Calculations on Pt$_2$GeSi (Pmn2$_1$) (ε$_{biax}$ = -0.5% in the (010) plane) with vdW-DF yield a density of states within about 0.2 eV of the Fermi level of 0.231 states/eV per atom.
With DFT-PBEsol, we obtain for Pb$_2$WReO$_6$ (Fm-3m) a density of states within about 0.2 eV of the Fermi level of 0.445 states/eV per atom, a spin polarisation near the Fermi level of -4.74 % and a largest spin moment on one atom of 0.304 μB.
Calculations on Bi4As (I4/mmm) with DFT-PBE (remark: doubtful) yield a density of states within about 0.2 eV of the Fermi level of 0.654 states/eV per atom.
Calculations on Ir$_2$PtNiSi$_4$ (Pm) with DFT-PBE yield a density of states within about 0.2 eV of the Fermi level of 0.242 states/eV per atom.
With DFT-PBEsol, we obtain for EuCdZnP$_2$ (P3m1) (ε$_{biax}$ = +1.5% in the (11-20) plane) (remark: doubtful) a density of states within about 0.2 eV of the Fermi level of 0.331 states/eV per atom and a spin polarisation near the Fermi level of 86.02 %.
With DFT (LDA), we obtain for Cu2NbN2Br (P-6m2) (+3% biaxial strain in the (10-10) plane) a density of states within about 0.2 eV of the Fermi level of 0.732 states/eV per atom, an energy relative to the unstrained cell of 19.61 meV/atom and a mean in-plane stress, positive in tension of 7.914 GPa.
Calculations on TaSF$_2$ (P4/mmm) with DFT-PBE yield a density of states within about 0.2 eV of the Fermi level of 0.451 states/eV per atom and a mean Fermi velocity of 5.123 10⁵ m/s.
Calculations on RuMnS$_4$ (Cmmm) with DFT (r2SCAN) (remark: not the ground state) yield a density of states within about 0.2 eV of the Fermi level of 0.553 states/eV per atom, a spin polarisation near the Fermi level of 15.90 % and a largest spin moment on one atom of 3.031 μB.